{"compound": "F diffusion along the Σ3 (110) twist grain boundary in bcc W", "method": "GGA-PBEsol", "remark": "the same calculation in r2SCAN missed its lab check", "ΔE_sub of F relative to the most stable F state there [eV]": 0.00, "energy of the F interstitial relative to the lowest-energy F configuration there [eV]": 0.37}